Simulation summary

Compound & Case & Functional & Remark & Isotropic ²⁷Al hyperfine coupling a [MHz] & Axial ²⁷Al hyperfine coupling b (A∥ = a + 2b) [MHz] \\
\hline
AlN & Hf$_{\mathrm{Al}}$–Ti$_{\mathrm{Al}}$ center, charge -1, spin 3/2, about C1 symmetry, nucleus: Al with 4 N at 1.82 to 1.91 Å, 3.18 Å from the atom with the most spin & PBEsol on HSE06 geometries & the ground state is unsure; the isotropic part lacks core polarization & 13.4 & 0.66 \\